Task: estimate the DFT-r2SCAN result for an In atom (bonded to 6 O at 2.11 to 2.39 Å) in a-InGaZnO$_4$ cooled at a rate of 3 × 10¹² K/s (pristine, quenched model 3) (remark: such values missed their lab check, which had only other elements; a learned potential made the glass; the sign means little, as η is near 1).
Answer: quadrupole coupling C_Q of ¹¹⁵In 202 MHz and field-gradient asymmetry η 0.94